Computed values

## intermetallic AuAl2 (#225), Ti_Au center, rich limits from the elemental reference phases or the onset of spontaneous vacancy formation, neglecting secondary compound phases
PBEsol on r2SCAN geometries results
remark: not checked against measurements
solution energy (Au-rich, Ti from bulk Ti): 3.60 eV
solution energy (Al-rich, Ti from bulk Ti): 2.24 eV

## molybdenum nitride (MoN) (#62), Cd_N center, rich limits from the elemental reference phases or the onset of spontaneous vacancy formation, neglecting secondary compound phases
optB86b-vdW on r2SCAN geometries results
remark: not checked against measurements; the perfect host can distort, which makes this less sure
solution energy (Mo-rich, Cd from bulk Cd): 7.35 eV
solution energy (N-rich, Cd from bulk Cd): 8.43 eV

## single interstitial Rh atom in a-LaAlO3, q = -1, E_F = E_g/2 above the VBM, average of the lowest-energy sites of all cells
DD-PBE0 on r2SCAN geometries results
remark: not checked against measurements; a learned potential made the glass
solution energy (against a free Rh atom): -1.13 eV

## intermetallic OsAl (#221), W_Al center
DFT (r2SCAN) results
remark: not checked against measurements
solution energy (against bulk W and bulk Al): 0.07 eV